Computed values

At the r2SCAN level, Nb₃C₄ in Immm, #71 shows a near-Fermi-level density of states (DOS, window half-width ≈ 0.2 eV) of 0.449 states/eV per atom.
At the SCAN+rVV10 level, AlPt₇ in Fm3̄m, #225 (ε_[111] = +2%, uniaxial) (remark: doubtful: the average over energy may be far from the value at the Fermi level itself, and can even change the other way) shows a near-Fermi-level density of states (DOS, window half-width ≈ 0.2 eV) of 0.999 states/eV per atom.
At the MN15-L level, MgNbRh2 in Fm-3m (on the lattice of MgNbFe2) shows a near-Fermi-level density of states (DOS, window half-width ≈ 0.2 eV) of 0.787 states/eV per atom and a Fermi velocity averaged over the Fermi surface of 2.835 10⁵ m/s.
According to r2SCAN, Pd₂Nb₅ in I4/mmm, #139 has a near-Fermi-level density of states (DOS, window half-width ≈ 0.2 eV) of 0.862 states/eV per atom, a Hill-averaged shear modulus GH of 45.75 GPa, a Young's modulus (Voigt–Reuss–Hill average) of 126.8 GPa, an elastic tensor component C11 of 242.3 GPa, an elastic tensor component C12 of 175.9 GPa and an elastic tensor component C13 of 143.3 GPa.
At the r²SCAN+rVV10 level, IrNa₂F₆ in P3̄1m, #162 (at p = 10 GPa) (remark: doubtful: the run may have ended in a false, metastable or unconverged electronic or spin state) shows a near-Fermi-level density of states (DOS, window half-width ≈ 0.2 eV) of 0.641 states/eV per atom, a spin polarization P close to the Fermi level of -99.65 % and a maximum local spin moment of 0.572 μ_B.
According to r2SCAN, PtCe in Cmcm, #63 (ε_[100] = +1.2%, uniaxial) has a near-Fermi-level density of states (DOS, window half-width ≈ 0.2 eV) of 1.790 states/eV per atom, a Fermi velocity averaged over the Fermi surface of 2.393 10⁵ m/s, a spin polarization P close to the Fermi level of 58.50 % and a maximum local spin moment of 0.839 μ_B.
According to HSE06, Ti₃Te in Pm3̄n, #223 (ε_[001] = -1%, uniaxial) has a near-Fermi-level density of states (DOS, window half-width ≈ 0.2 eV) of 1.146 states/eV per atom, a strain energy of -0.324 meV atom⁻¹ and a uniaxial stress (+ tensile, − compressive) of 0.552 GPa.
According to v2-sregTM, MoRu₂CrN₄ in P3m1, #156 has a near-Fermi-level density of states (DOS, window half-width ≈ 0.2 eV) of 0.719 states/eV per atom.